Simulation summary

Q: What does HSE06 on r2SCAN geometries give for an O atom (bonded to 2 Ga and 1 Zn at 1.85 to 1.90 Å) (the lower in coupling of 2 such) in amorphous Ga-Zn oxide (Ga:Zn = 2:1) (defect-free, quenched sample 3) (remark: such values missed their lab check; a learned potential made the glass)?
A: The C_Q(¹⁷O) is 3.73 MHz.

Q: What does r2SCAN give for an O atom (bonded to 4 Zn at 1.93 to 2.22 Å) in amorphous Ga-Zn oxide (Ga:Zn = 1:5) (defect-free, quenched sample 5) (remark: such values missed their lab check; a learned potential made the glass)?
A: The C_Q(¹⁷O) is -2.56 MHz and the η (EFG) is 0.36.

Q: What does HSE06 on r2SCAN geometries give for an O atom (bonded to 1 In and 2 Ga; 2.92 Å from the defect) at an O vacancy holding one H (charge +1; as H on metal; the missing O was bonded to 2 Ga; nearest metals Ga at 1.8 Å, Ga at 2.0 Å, Ga at 2.7 Å, In at 3.3 Å and In at 3.6 Å) in indium gallium oxide (amorphous, 1 In per 2 Ga) (remark: such values missed their lab check; a learned potential made the glass)?
A: The C_Q(¹⁷O) is 4.90 MHz.

Task: estimate the LAK on r2SCAN geometries result for an O atom (bonded to 1 In and 3 Zn; 3.56 Å from the defect) at an O vacancy (charge +2; the missing O was bonded to 4 Zn; nearest metals Zn at 2.2 Å, Zn at 2.4 Å, Zn at 2.5 Å, Zn at 2.8 Å and Zn at 3.5 Å) in amorphous In-Zn oxide (In:Zn = 1:3) (remark: such values missed their lab check; a learned potential made the glass).
Answer: C_Q(¹⁷O) -1.34 MHz

Task: estimate the r2SCAN result for an O atom (bonded to 3 Ga; 3.81 Å from the defect) at an O vacancy holding two H (charge +2; as one H on metal and a hydroxyl; the missing O was bonded to 1 In and 2 Ga; nearest metals Ga at 1.8 Å, Ga at 1.9 Å, In at 2.3 Å, Ga at 3.1 Å and Ga at 3.3 Å) in indium gallium oxide (amorphous, 1 In per 5 Ga) (remark: such values missed their lab check; a learned potential made the glass).
Answer: C_Q(¹⁷O) 6.01 MHz and η (EFG) 0.07

Task: estimate the HSE06 on r2SCAN geometries result for an O atom (bonded to 1 In and 2 Ga; to 2 In and 2 Ga without the defect; 3.57 Å from the defect) at an O vacancy holding one H (charge -1; as H on metal; the missing O was bonded to 1 In and 2 Ga; nearest metals In at 1.8 Å, Ga at 1.8 Å, Ga at 2.4 Å, Ga at 3.2 Å and Ga at 3.3 Å) in amorphous In-Ga-Zn oxide (In:Ga:Zn = 1:4:1) (remark: such values missed their lab check; a learned potential made the glass; metals trap two of the electrons, and in HSE06 such forms are almost never as stable as charge +1).
Answer: C_Q(¹⁷O) 3.37 MHz

Q: What does HSE06 on r2SCAN geometries give for an O atom (bonded to 3 In; 3.37 Å from the defect) at interstitial H (charge -1; as a hydroxyl; nearest metals In at 2.6 Å, In at 2.7 Å, In at 2.7 Å, In at 2.7 Å and In at 2.9 Å) in am-In2O3 (remark: such values missed their lab check; a learned potential made the glass; it may ionize in a larger cell; metals trap two of the electrons, and in HSE06 such forms are almost never as stable as charge +1)?
A: The C_Q(¹⁷O) is 5.82 MHz.

Q: What does HSE06 on r2SCAN geometries give for an O atom (bonded to 4 Zn; 3.36 Å from the defect) at an O vacancy with one H 4.0 Å away (charge -1; as H on metal; the missing O was bonded to 4 Zn; the metals nearest to the vacant site are In at 1.9 Å, Zn at 2.0 Å, Zn at 2.0 Å, Zn at 2.0 Å and In at 3.2 Å) in amorphous In-Zn oxide (In:Zn = 1:5) (remark: such values missed their lab check; a learned potential made the glass; it may ionize in a larger cell; metals trap two of the electrons, and in HSE06 such forms are almost never as stable as charge +1)?
A: The C_Q(¹⁷O) is -2.11 MHz.

Q: What does r2SCAN give for an O atom (bonded to 3 Ga at 1.85 to 1.95 Å) (the 2nd highest in coupling of 4 such) in am-Ga2O3 (defect-free quenched configuration #7) (remark: such values missed their lab check; a learned potential made the glass)?
A: The C_Q(¹⁷O) is 5.51 MHz and the η (EFG) is 0.38.

Task: estimate the LAK on r2SCAN geometries result for an O atom (bonded to 4 In; 3.49 Å from the defect) at an O vacancy (charge 0; the missing O was bonded to 3 In and 1 Zn; nearest metals In at 1.6 Å, Zn at 1.8 Å, In at 2.0 Å, In at 2.9 Å and In at 3.7 Å) in indium zinc oxide (amorphous, 2 In per 1 Zn) (remark: such values missed their lab check; a learned potential made the glass; includes a lasting rearrangement of the glass).
Answer: C_Q(¹⁷O) -3.41 MHz

Task: estimate the r2SCAN result for an O atom (bonded to 2 Ga and 1 Zn; 3.06 Å from the defect) at an O vacancy (charge 0; the missing O was bonded to 2 In and 1 Ga; nearest metals Ga at 1.5 Å, In at 1.7 Å, In at 2.2 Å, Ga at 3.3 Å and Ga at 3.5 Å) in amorphous indium gallium zinc oxide with an atomic ratio of In:Ga:Zn = 1:1:2 (remark: such values missed their lab check; a learned potential made the glass).
Answer: C_Q(¹⁷O) 5.26 MHz and η (EFG) 0.60

Q: What does r2SCAN give for an O atom (bonded to 2 In and 2 Zn; 3.08 Å from the defect) at interstitial H (charge -1; as H on metal; nearest metals Zn at 1.6 Å, In at 2.2 Å, Zn at 2.4 Å, Zn at 3.1 Å and In at 3.3 Å) in indium zinc oxide (amorphous, 1 In per 2 Zn) (remark: such values missed their lab check; a learned potential made the glass; usually not the lowest form at this charge)?
A: The C_Q(¹⁷O) is 0.95 MHz and the η (EFG) is 0.23.

Q: What does LAK on r2SCAN geometries give for an O atom (bonded to 1 Ga and 3 Zn; 2.71 Å from the defect) at interstitial H (charge +1; as a hydroxyl; nearest metals Zn at 2.5 Å, Ga at 2.5 Å, Zn at 2.5 Å, Zn at 2.6 Å and Ga at 2.8 Å) in gallium zinc oxide (amorphous, 1 Ga per 1 Zn) (remark: such values missed their lab check; a learned potential made the glass; includes a lasting rearrangement of the glass)?
A: The C_Q(¹⁷O) is -2.31 MHz.

Q: What does HSE06 on r2SCAN geometries give for an O atom (bonded to 2 Ga and 2 Zn; 2.80 Å from the defect) at an O vacancy (charge +2; the missing O was bonded to 1 Ga and 3 Zn; nearest metals Zn at 2.1 Å, Ga at 2.3 Å, Zn at 2.5 Å, Zn at 2.7 Å and Zn at 2.9 Å) in amorphous Ga-Zn oxide (Ga:Zn = 1:2) (remark: such values missed their lab check; a learned potential made the glass; includes a lasting rearrangement of the glass)?
A: The C_Q(¹⁷O) is -3.97 MHz.

Task: estimate the LAK on r2SCAN geometries result for an O atom (bonded to 2 In and 1 Ga; 1.89 Å from the defect) at interstitial H (charge +1; as a hydroxyl; nearest metals Ga at 2.5 Å, In at 2.5 Å, Ga at 2.7 Å, In at 2.7 Å and Ga at 3.0 Å) in indium gallium oxide (amorphous, 3 In per 1 Ga) (remark: such values missed their lab check; a learned potential made the glass; includes a lasting rearrangement of the glass).
Answer: C_Q(¹⁷O) 4.12 MHz

Task: estimate the r2SCAN result for an O atom (bonded to 1 In and 2 Ga; 2.80 Å from the defect) at an O vacancy holding two H (charge +2; as one H on metal and a hydroxyl; the missing O was bonded to 3 In and 1 Ga; nearest metals In at 2.1 Å, In at 2.2 Å, Ga at 2.4 Å, In at 2.4 Å and Ga at 3.7 Å) in amorphous indium gallium zinc oxide with an atomic ratio of In:Ga:Zn = 3:2:1 (remark: such values missed their lab check; a learned potential made the glass).
Answer: C_Q(¹⁷O) 4.07 MHz and η (EFG) 0.79